Formula, Symmetry, System, Method, Mean density of states in a window of roughly ±0.2 eV centred on EF [states/eV per atom]
titanium tungsten chromium nitride (TiWCr2N2), No. 99, "(110) facet, film 6.2 angstroms in thickness", r2SCAN+rVV10, 0.560
ZrTi3Ge2, I4mm, "(100) surface, 3.7 Å film", r2SCAN+SOC, 1.288